clean Si(111) 2×2 adatom reconstruction, band of the antisymmetric deformation of GeH3 bonded to Si (4 modes per cell) at the reacting site after the step Ge2H6(g) → GeH3* + GeH3* (at an adatom and the nearest rest atom (bare Si and bare Si)), 1.5 nm² supercell by r²SCAN+rVV10 (remark: the product may have lower forms) -> lowest harmonic normal-mode frequency within the band 871 cm^-1, harmonic frequency ω of the band's highest-frequency mode 878 cm^-1
bare α-quartz SiO2(0001), closed by siloxane bridges, band of the umbrella of CH3 bonded to Si (3 modes per cell) at the reacting site after the step SiMe3(NMe2) → SiMe3* + NMe2*, 1.4 nm² supercell by r²SCAN+rVV10 (remark: such values missed their lab check in r2SCAN+rVV10; the product may have lower forms) -> lowest harmonic normal-mode frequency within the band 1260 cm^-1, harmonic frequency ω of the band's highest-frequency mode 1274 cm^-1, harmonic wavenumber ν̃ probed by a surface-normal electric field 1270 cm^-1, harmonic vibrational frequency (E ∥ surface) 1264 cm^-1
pristine Rh(111), band of the rock of CH3 bonded to Si (the higher in wavenumber of 2 such; 3 modes per cell) at the reacting site after the step SiMe3(NMe2) → SiMe3* + NMe2*, 1.0 nm² supercell by r²SCAN+rVV10 (remark: such values missed their lab check in r2SCAN+rVV10; the product may have lower forms) -> lowest harmonic normal-mode frequency within the band 815 cm^-1, harmonic frequency ω of the band's highest-frequency mode 836 cm^-1
bare Mo(110), band of the symmetric Mo-O stretch of O bonded to C and two Mo (2 modes per cell) at the reacting site after the step Ru(dmbd)(CO)3 → Ru(dmbd)(CO)2* + CO* (dmbd = 2,3-dimethylbutadiene), 1.1 nm² cell by r²SCAN+rVV10 (remark: such values missed their lab check in r2SCAN+rVV10; the product may have lower forms) -> lowest harmonic normal-mode frequency within the band 352 cm^-1, harmonic frequency ω of the band's highest-frequency mode 371 cm^-1
a-HfO2 (6.7 OH/nm²), band of the antisymmetric C-H stretch of CH3 bonded to Si (6 modes per cell) at the reacting site after the step O-H* + SiMe3(NMe2) → O-SiMe3* + HNMe2, 1.2 nm² supercell by r²SCAN+rVV10 (remark: such values missed their lab check in r2SCAN+rVV10; one small patch, and a learned potential made the glass; the product may have lower forms) -> lowest harmonic normal-mode frequency within the band 3068 cm^-1, harmonic frequency ω of the band's highest-frequency mode 3096 cm^-1, harmonic wavenumber ν̃ probed by a surface-normal electric field 3077 cm^-1, harmonic vibrational frequency (E ∥ surface) 3088 cm^-1
pristine Ru(0001), band of the up-and-down vibration of H bonded to three Ru (the higher in wavenumber of 2 such; 3 modes per cell) at the reacting site after the step SiH2* → SiH* + H* (earlier: SiH4 dissociates at its bond to H, then the fragment gives H to the face), 1.0 nm² supercell by r²SCAN+rVV10 (remark: such values missed their lab check in r2SCAN+rVV10; one H had left the Si atom beforehand, which the equation doesn't show; the product may have lower forms) -> lowest harmonic normal-mode frequency within the band 1203 cm^-1, harmonic frequency ω of the band's highest-frequency mode 1225 cm^-1
(0001)-oriented β-Si3N4 with 6.0 NH2 and 6.0 NH surface species per nm², band of the antisymmetric deformation of CH3 bonded to C (mixed with the scissor of CH2 bonded to two C; 3 modes per cell) at the reacting site after the step N-H* + Si(nPr)(OMe)3 → N-Si(nPr)(OMe)2* + MeOH, 1.5 nm² supercell by r²SCAN+rVV10 (remark: such values missed their lab check in r2SCAN+rVV10; the product may have lower forms) -> lowest harmonic normal-mode frequency within the band 1478 cm^-1, harmonic frequency ω of the band's highest-frequency mode 1494 cm^-1
zinc-blende ZnS(110), with one H2S for each top Zn, a third of them split into SH and H, band of the rock of SH2 bonded to Zn (mixed with the wag of SH2 bonded to Zn; 3 modes per cell) at the reacting site before the step S-H* + MoO2Cl2 → S-MoO2Cl* + HCl, 1.2 nm² cell by r²SCAN+rVV10 -> lowest harmonic normal-mode frequency within the band 586 cm^-1, harmonic frequency ω of the band's highest-frequency mode 603 cm^-1, harmonic wavenumber ν̃ probed by a surface-normal electric field 592 cm^-1, harmonic vibrational frequency (E ∥ surface) 602 cm^-1
GaN(10-10) slab with a single H adsorbed on every top-layer N and a single NH2 on every top-layer Ga, band of the rock of CH3 bonded to Si (the highest in wavenumber of 3 such; 3 modes per cell) at the reacting site after the step N-H* + SiMe3(NMe2) → N-SiMe3* + HNMe2, 1.0 nm² supercell by r²SCAN+rVV10 (remark: the product may have lower forms) -> lowest harmonic normal-mode frequency within the band 822 cm^-1, harmonic frequency ω of the band's highest-frequency mode 841 cm^-1, harmonic wavenumber ν̃ probed by a surface-normal electric field 840 cm^-1, harmonic vibrational frequency (E ∥ surface) 835 cm^-1
bare monoclinic ZrO2(-111), band of the antisymmetric deformation of CH3 bonded to N (mixed with the umbrella of CH3 bonded to N; the higher in wavenumber of 2 such; 2 modes per cell) at the reacting site after the step SiMe3(NMe2) → SiMe3* + NMe2*, 1.3 nm² cell by r²SCAN+rVV10 (remark: such values missed their lab check in r2SCAN+rVV10; the product may have lower forms) -> lowest harmonic normal-mode frequency within the band 1509 cm^-1, harmonic frequency ω of the band's highest-frequency mode 1543 cm^-1, harmonic wavenumber ν̃ probed by a surface-normal electric field 1534 cm^-1, harmonic vibrational frequency (E ∥ surface) 1528 cm^-1
p(2×2)-O on Ir(111) at a quarter monolayer in fcc hollows, band of the bend of CH bonded to two C and Ru (mixed with the C-C stretch of CH bonded to two C and Ru; the highest in wavenumber of 7 such; 3 modes per cell) at the reacting site after the step RuCp2 → C10H9Ru* + H* (RuCp2 dissociates at a C-H bond of a ring), 1.0 nm² supercell by r²SCAN+rVV10 (remark: such values missed their lab check in r2SCAN+rVV10; the product may have lower forms) -> lowest harmonic normal-mode frequency within the band 1425 cm^-1, harmonic frequency ω of the band's highest-frequency mode 1436 cm^-1
pristine β-Ga2O3(010), band of the umbrella of CH3 bonded to N (mixed with the antisymmetric deformation of CH3 bonded to Si; 2 modes per cell) at the reacting site after the step SiMe3(NMe2) → SiMe3* + NMe2*, 1.4 nm² supercell by r²SCAN+rVV10 (remark: such values missed their lab check in r2SCAN+rVV10; the product may have lower forms) -> lowest harmonic normal-mode frequency within the band 1445 cm^-1, harmonic frequency ω of the band's highest-frequency mode 1463 cm^-1
hydroxyl-terminated α-Al2O3(0001) (15.3 μ-OH/nm²), band of the antisymmetric C-H stretch of CH3 bonded to N (the higher in wavenumber of 2 such; 2 modes per cell) at the reacting site before the step O-H* + O-SiMe2(NMe2)* → (O)2SiMe2* + HNMe2 (earlier: SiMe2(NMe2)2 binds at O-H and loses NMe2 as HNMe2), 1.4 nm² supercell by r²SCAN+rVV10 (remark: such values missed their lab check in r2SCAN+rVV10) -> lowest harmonic normal-mode frequency within the band 3093 cm^-1, harmonic frequency ω of the band's highest-frequency mode 3111 cm^-1
a-InGaZnO4 (6.9 OH/nm²), band of the rock of CH3 bonded to Al (2 modes per cell) at the reacting site after the step O-H* + O-AlMe2* → (O)2AlMe* + CH4 (earlier: AlMe3 monomer binds at O-H and loses Me as CH4), 1.2 nm² supercell by r²SCAN+rVV10 (remark: such values missed their lab check in r2SCAN+rVV10; one small patch, and a learned potential made the glass; noisy force constants; the product may have lower forms) -> lowest harmonic normal-mode frequency within the band 676 cm^-1, harmonic frequency ω of the band's highest-frequency mode 683 cm^-1